First-principles data

When Pt3Pd3Ge8 [#6] (Pm ordering, 50% unlike pairs) is calculated with PET-OMat-S (machine-learned potential), the energy relative to the P2/m ordering with 100% unlike pairs is 2.105 meV per atom.